Calculated properties

the (101̄0) B8 MgTe surface (d_slab = 14.7 Å) was studied in LDA, where its E_surf equals 0.6 J/m2.
the (101) C16 NiZr₂ surface (d_slab = 8.2 Å) was studied in PET-OMAD-S (machine-learned potential), where its E_surf equals 1.8 J/m2.
Within vdW-DF-C09, the (110) surface of MoGeSi (I4mm) (9.2 Å film) (remark: doubtful: it includes the strain energy of another functional's geometry) is found to have an E_surf of 2.4 J/m2.
the (010) NiPt₅Si₃ surface (Amm2, No. 38) (d_slab = 5.6 Å) was studied in PET-OMat-S (machine-learned potential), where its E_surf equals 1.5 J/m2.
the (101̄0) Al₂YN₃ surface (P3̄m1, No. 164) (d_slab = 13.4 Å) was studied in PBEsol (remark: doubtful: it includes the strain energy of another functional's geometry), where its E_surf equals 2.3 J/m2.
The (110) surface of ZrCoBi (F-43m) (4.4 Å film) was studied in r²SCAN, where its E_surf equals 1.4 J/m2.
Within r2SCAN+SOC, the (101̄0) wurtzite InAs surface (d_slab = 7.5 Å) (remark: doubtful: it includes the strain energy of another functional's geometry) is found to have an E_surf of 0.5 J/m2. Measurements on InAs (F-43m) find a surface energy of 0.43 J/m² (single crystal, (110) face, indentation).
the (110) ordered NiGe₀.₅Si₀.₅ surface (Pmm2, No. 25) (d_slab = 9.0 Å) was studied in LDA (remark: doubtful: it includes the strain energy of another functional's geometry), where its E_surf equals 1.2 J/m2.
Within LDA, the (111) surface of Zr3Al (Pm-3m) (7.5 Å film) (remark: doubtful: it includes the strain energy of another functional's geometry) is found to have an E_surf of 2.0 J/m2.
Within PW91, the (100) tetragonal rutile SnO₂ surface (d_slab = 7.2 Å) is found to have an E_surf of 1.1 J/m2.
the (112̄0) Zn₃S₂Se surface (R3m, No. 160) (d_slab = 5.8 Å) was studied in CHGNet 0.3.0 (machine-learned potential), where its E_surf equals 0.3 J/m2.
the (100) CdZn₂S₃ surface (Cmc2₁, No. 36) (d_slab = 17.8 Å) was studied in PBE, where its E_surf equals 0.3 J/m2.